Within r2SCAN, TiVAl$_{4}$ (space group P4/nmm) is found to have a modulus of elasticity in shear of 89 GPa and a Young's modulus (Y) of 217 GPa.
AgInS$_{2}$ (space group Fd$\bar{3}$m) was studied in r2SCAN, where its modulus of elasticity in shear equals 29 GPa and its Young's modulus (Y) equals 78 GPa.
Within r²SCAN+U, NdCuO3 (space group Pnma) is found to have a modulus of elasticity in shear of 56 GPa and a Young's modulus (Y) of 146 GPa.
Within r2SCAN, ReRuIr$_{2}$ (space group P$\bar{6}$m2) is found to have a modulus of elasticity in shear of 204 GPa and a Young's modulus (Y) of 518 GPa.
Within r2SCAN, BeB$_{2}$N$_{2}$ (space group Pnnm) is found to have a modulus of elasticity in shear of 141.2 GPa and a Young's modulus (Y) of 355 GPa.
MnO (space group I$\bar{4}$m2) was studied in r²SCAN+U, where its modulus of elasticity in shear equals 27 GPa and its Young's modulus (Y) equals 75 GPa. As measured, MnO (cubic, Fm-3m) has a Young's modulus of 173 GPa (polycrystal, 293 K, isotropic average from single-crystal data). As measured, MnO (manganosite, Fm-3m) has a shear modulus of 68.1 GPa (298 K).
CrNi8Si2 (space group Immm) was studied in r2SCAN, where its modulus of elasticity in shear equals 89 GPa and its Young's modulus (Y) equals 232 GPa.
FeNbO4 (space group C2/m) was studied in r2SCAN, where its modulus of elasticity in shear equals 61 GPa and its Young's modulus (Y) equals 163 GPa.
HfTiMnNiSi$_{2}$ (space group P2$_{1}$/m) was studied in r²SCAN+rVV10, where its modulus of elasticity in shear equals 106 GPa and its Young's modulus (Y) equals 261 GPa.
SrLa$_{2}$Te$_{4}$ (space group I$\bar{4}$2d) was studied in r2SCAN, where its modulus of elasticity in shear equals 25 GPa and its Young's modulus (Y) equals 63 GPa.
Cu3Co3Se8 (space group R-3m) was studied in r2SCAN, where its modulus of elasticity in shear equals 33 GPa and its Young's modulus (Y) equals 88 GPa.
Within r2SCAN, Ti$_{3}$W$_{4}$C$_{5}$ (space group R$\bar{3}$m) is found to have a modulus of elasticity in shear of 159.3 GPa and a Young's modulus (Y) of 407 GPa.
Within r2SCAN, WFe$_{3}$ (space group Cmcm) is found to have a modulus of elasticity in shear of 103 GPa and a Young's modulus (Y) of 262 GPa.
Within r²SCAN+U, double perovskite Sr$_{2}$MnMoO$_{6}$ (space group P2$_{1}$/c) is found to have a modulus of elasticity in shear of 63 GPa and a Young's modulus (Y) of 164 GPa.
Within r2SCAN, Mn$_{2}$Co$_{4}$GeP (space group P4/mmm) is found to have a modulus of elasticity in shear of 102 GPa and a Young's modulus (Y) of 264 GPa.
LiCaGe$_{3}$ (space group P$\bar{3}$m1) was studied in PBEsol, where its modulus of elasticity in shear equals 26 GPa and its Young's modulus (Y) equals 67 GPa.
chrysoberyl (BeAl$_{2}$O$_{4}$) was studied in r2SCAN, where its modulus of elasticity in shear equals 164 GPa and its Young's modulus (Y) equals 399 GPa. Measurements on BeAl2O4 (Pnma) find a shear modulus of 160 GPa (chrysoberyl, single crystal, 298 K, isotropic average) and a Young's modulus of 451 GPa (alexandrite).
Within r2SCAN, Mn$_{6}$WO$_{12}$ (space group R$\bar{3}$) is found to have a modulus of elasticity in shear of 86 GPa and a Young's modulus (Y) of 222 GPa.
Zr$_{3}$(P$_{2}$S$_{6}$)$_{2}$S$_{2}$ (space group C2/m) was studied in r²SCAN+rVV10, where its modulus of elasticity in shear equals 11 GPa and its Young's modulus (Y) equals 26 GPa.
BaSiN2 (space group Cmce) was studied in r2SCAN, where its modulus of elasticity in shear equals 41 GPa and its Young's modulus (Y) equals 108 GPa.
Within r2SCAN, Tm$_{3}$ScS$_{6}$ (space group C2/m) is found to have a modulus of elasticity in shear of 39 GPa and a Young's modulus (Y) of 96 GPa.
Within r2SCAN, Na$_{3}$Co$_{4}$Sn$_{13}$ (space group Pm$\bar{3}$n) is found to have a modulus of elasticity in shear of 25 GPa and a Young's modulus (Y) of 66 GPa.
Within r2SCAN, V$_{2}$N (space group P$\bar{3}$m1) is found to have a modulus of elasticity in shear of 146 GPa and a Young's modulus (Y) of 368 GPa.
Within r2SCAN, CoScTe (space group F$\bar{4}$3m) is found to have a modulus of elasticity in shear of 74 GPa and a Young's modulus (Y) of 184 GPa.
Pb5SnO8 (space group P21212) was studied in r²SCAN+rVV10, where its modulus of elasticity in shear equals 16 GPa and its Young's modulus (Y) equals 42 GPa.
Within r2SCAN, AgSbS$_{2}$ (space group R$\bar{3}$m) is found to have a modulus of elasticity in shear of 21 GPa and a Young's modulus (Y) of 57 GPa.
Within r²SCAN+U, CoFe4In3O12 (space group P63/mmc) is found to have a modulus of elasticity in shear of 62 GPa and a Young's modulus (Y) of 167 GPa.
Within r2SCAN, Mg$_{2}$MoO$_{4}$ (space group Fd$\bar{3}$m) is found to have a modulus of elasticity in shear of 54 GPa and a Young's modulus (Y) of 147 GPa.
TiMo$_{2}$Fe$_{2}$Ru$_{4}$Zn$_{2}$Sb (space group I4/mmm) was studied in r2SCAN, where its modulus of elasticity in shear equals 102 GPa and its Young's modulus (Y) equals 263 GPa.
NiAs2O6 (space group P42/mnm) was studied in r²SCAN+U, where its modulus of elasticity in shear equals 113 GPa and its Young's modulus (Y) equals 289 GPa.
Within r2SCAN, LiLaGe (space group P6$_{3}$mc) is found to have a modulus of elasticity in shear of 39 GPa and a Young's modulus (Y) of 95 GPa.
Li$_{8}$Mn$_{3}$Sn$_{4}$O$_{15}$ (space group Cm) was studied in r²SCAN+U, where its modulus of elasticity in shear equals 45 GPa and its Young's modulus (Y) equals 117 GPa.